First-principles data

InTaSe2 (P-6m2)
functional: r²SCAN+rVV10
ΔHf: -0.7 eV/atom

ordered SrGeSe0.5S1.5 (Cc)
functional: r²SCAN
theoretical Eg: 1.8 eV

NaMo6S8 (P-3)
functional: r²SCAN, from the Fermi surface
average plasma frequency: 1.72 eV

CdMn2O3 (Imm2)
functional: r²SCAN+U
ΔHf: -1.7 eV/atom